Simulation summary

crystal & space group & theory & density of electronic states at εF [per eV per atom] \\
\hline
SrLa2MgCo & P4/mmm & r²SCAN & 0.70 \\